First-principles data

1. CsLi11TaSb3S16 (space group P21): r2SCAN+rVV10 ρ 2.81 g/cm³, formation energy with respect to competing phases 29 meV/atom, E_coh per atom 3.72 eV/atom
2. Hf2Zr3Ge5 (space group R-3m): DFT (PBEsol) ρ 8.41 g/cm³, formation energy with respect to competing phases 98 meV/atom, density of states at the Fermi level 0.22 per eV per atom